Simulation summary

A neutral H interstitial in NaFeAs (space group P4/nmm) (24-atom cell, from the pure elements) was studied in DFT (PBEsol), where its E_f equals 0.28 eV.

A Ge atom occupying an Al lattice site in ScAlN2 (space group #166) (substitution level 1/7) was studied in DFT (PBE), where its energy of substitution equals 3.81 eV.

Within DFT (PBEsol), a Pb atom occupying a Sn lattice site (site 2 of 5) in NaSn2 (space group #12) (substitution level 1/16) (remark: doubtful) is found to have an electronic DOS in a window of about ±0.4 eV centered on the Fermi energy of 0.198 states/eV per atom.

Within HSEsol, FeTeSe (space group #31) is found to have a calculated smallest direct gap of 1.454 eV.

Within DFT (PBEsol), a neutral vacant Mo site in alpha-MoSi2 (space group #139) (Mo-rich environment, 27 atoms per supercell) is found to have an E_f of 4.01 eV.

Ag3In2BiO6 (space group C2/m) was studied in SevenNet-0 (machine-learned potential) (remark: doubtful: the cell and its end members may not have kept one structure), where its mixing energy relative to AgInO2 and AgBiO2 in the R-3m structure equals 4.663 meV per atom.

A neutral vacant Cs site in CsNbWO6 (space group #74) (36-atom supercell) was studied in DFT (PBEsol), where its average nearest-neighbor outward relaxation at the defect site equals 0.021 Å and its largest displacement of a host atom equals 0.210 Å.

A neutral vacant S site (site 2 of 2) in Cu3TeS3Cl (space group #8) ((11-20) biaxial strain ε = +0.5%, 32-atom cell, relative to the pure elements) was studied in DFT (r2SCAN) (remark: doubtful: it includes the strain energy of another functional's geometry), where its E_f equals 1.18 eV.